Calculated properties

At the OFR2 level, HfIrAg (space group Cmcm) shows a heat of formation of -0.5 eV per atom.

According to r2SCAN+rVV10, monoclinic Ta-Nb-Mo compound TaNb2Mo8 (space group C2/m) has a heat of formation of -0.1 eV per atom.